The (101) surface of Hf3Zr2N4 (space group No. 12) was studied in DFT (r2SCAN) (remark: on (101), next to Zr), where its r2SCAN activation energy for H2 dissociation from the gas phase equals 0.02 eV, its r2SCAN E_act for H2_ads dissociation equals 0.20 eV, its transition-state (TS) energy for H2 splitting at the r2SCAN level equals 0.02 eV and its E_ads(dissociated H2, adjacent fragments, r2SCAN) equals -1.47 eV.
The (01-18) surface of ScSnO2 (space group No. 166) was studied in DFT (r2SCAN) (remark: on (01−18), nearest to O and Sn), where its r2SCAN activation energy for H2 dissociation from the gas phase equals 0.441 eV, its r2SCAN E_act for H2_ads dissociation equals 0.55 eV and its transition-state (TS) energy for H2 splitting at the r2SCAN level equals 0.44 eV.
The (010) surface of MgSi (space group No. 63) was studied in DFT (r2SCAN) (remark: on (010), next to Mg and Si), where its r2SCAN activation energy for H2 dissociation from the gas phase equals 1.05 eV, its transition-state (TS) energy for H2 splitting at the r2SCAN level equals 1.05 eV and its E_ads(dissociated H2, adjacent fragments, r2SCAN) equals 0.56 eV.
Within DFT (r2SCAN), the (110) surface of Mg3Al2 (space group P4132) (remark: on (110), next to Mg) is found to have a r2SCAN activation energy for H2 dissociation from the gas phase of 0.776 eV, an E_ads(dissociated H2, adjacent fragments, r2SCAN) of -0.64 eV and a transition-state (TS) energy for H2 splitting at the r2SCAN level of 0.78 eV.
The (0001) surface of Rh2In3 (space group No. 164) was studied in DFT (r2SCAN) (remark: on (0001), nearest to Rh), where its r2SCAN activation energy for H2 dissociation from the gas phase equals 0.38 eV and its transition-state (TS) energy for H2 splitting at the r2SCAN level equals 0.38 eV.
The (211) surface of YMg4Ga2 (space group P42/mnm) was studied in DFT (r2SCAN) (remark: on (211), next to Ga and Y), where its r2SCAN activation energy for H2 dissociation from the gas phase equals 0.082 eV, its r2SCAN E_act for H2_ads dissociation equals 0.29 eV and its transition-state (TS) energy for H2 splitting at the r2SCAN level equals 0.08 eV.
Within DFT (r2SCAN), the (10-10) surface of Au2ZnGa2 (space group No. 194) (remark: on (10−10), next to Au and Ga) is found to have a r2SCAN activation energy for H2 dissociation from the gas phase of 0.912 eV and a transition-state (TS) energy for H2 splitting at the r2SCAN level of 0.91 eV.
The (0001) surface of Th2Si3 (space group No. 191) was studied in the study of a molecule's splitting in DFT (r2SCAN, on a path from the gas that only a learned potential relaxed) (remark: on the Th side of (0001)), where its r2SCAN activation energy for H2 dissociation from the gas phase equals 0 eV.